Simulation summary

Crystal & Space group & Case & Theory & Highest principal refractive index at 1310 nm \\
\hline
CuHg₂AlS₄ (copper mercury aluminum sulfide) & I4̄ & - & r²SCAN with the gap of HSE06, with independent particles & 2.80 \\
ordered GeTe₀.₇₅S₀.₂₅ & R3m & - & r²SCAN with the gap of HSE06, with independent particles & 5.85 \\
AgCd2InS4 & Cm & - & r²SCAN with the gap of HSE06, with independent particles & 2.43 \\
CuScSnS₃ (copper scandium tin sulfide) & Cmc2₁ & - & r²SCAN with the gap of HSE06, with independent particles & 3.09 \\
SiSe₂ & I4̄2d & - & r²SCAN with the gap of HSE06, with independent particles & 2.60 \\
LaAgSe2 & P21/c & - & r²SCAN with the gap of HSE06, with independent particles & 2.96 \\
ZnCl₂ (zinc chloride) & I4̄2d & gap: G0W0, wavelength: 1310, height: 262 & r²SCAN with the gap of G0W0@r²SCAN, with independent particles & 1.69 \\
K₂BeF₄ (potassium beryllium fluoride) & Pnma & - & r²SCAN with the gap of HSE06, with independent particles & 1.39 \\